First-principles data

We ran r2SCAN molecular dynamics on the recoil ejection of HCl from the surface of α-quartz SiO2 (0001) face, 9.7 geminal silanols per square nanometre, after adding 4.2 HCl units per square nanometre (0.381 eV recoil of HCl as a whole along the outward surface normal, no covalent bonds to the surface, H 0.93 Å below the highest atom, 1.44 nm² cell, 0 K, single trajectory) (remark: may be off, as the trajectory didn't conserve energy well) and found that its maximum restoring force on HCl is 0.10 eV/Å, its Δz(HCl) at peak force is 1.34 angstrom, its outgoing polar angle θ_out of HCl at the point of escape is 31 °, its tangential translational energy of the HCl fragment as it breaks free of the surface is 0.02 eV, its KE_rot + KE_vib of HCl as it clears the surface is 0.00 eV and its kinetic energy in the slab upon escape of the HCl species is 0.03 eV.